Within DFT-r2SCAN, Sr3Ag11 [Immm] is found to have a unscreened plasma energy of free electrons of 4.91 eV, a least unscreened plasma energy over polarisations of 4.64 eV, a lowest plasmon of 7.50 eV, a plasmonic quality −ε1/ε2 at 633 nm of 1.5, a sunlight absorbed by an opaque piece of 25 % and a daylight through a 10 nm film of 42 %.

The 193Ir Mössbauer spectrum of Li2IrIn [F-43m] was studied in DFT-r2SCAN, where its isomer shift against Ir metal (Ir) equals 0.21 mm/s and its quadrupole splitting (Ir) equals 0.00 mm/s.